First-principles data

gaseous SbH2(SiMe3), name: dihydrido(trimethylsilyl)antimony by ωB97M-V//ωB97X-D3(BJ) => Sb 5p weight in the hole orbital created by vertical ionization 66 %, Si 3p weight in the hole orbital created by vertical ionization 12 %, Sb 5s weight in the hole orbital created by vertical ionization 7 %, C 2p weight in the hole orbital created by vertical ionization 7 %, H 1s weight in the hole orbital created by vertical ionization 4 %, r.m.s. radius of the orbital that loses an electron on vertical ionisation 2.0 Å